HgZnSSe (#156) by HSE06 => calculated smallest direct gap 0.828 eV
CsCl-type ScAl, (110) facet, 21.3 Å film by PBEsol => surface energy 1.46 J/m2
MoReS<sub>2</sub>Te<sub>2</sub> (#44), (110) facet, 15.0 Å film by PBE => work function Φ 4.68 eV
Ti-Cu-Al-Ni compound Ti<sub>2</sub>Cu<sub>12</sub>AlNi (#42) by LDA (remark: doubtful: it includes the strain energy of another functional's geometry) => formation energy per atom -0.06 eV atom⁻¹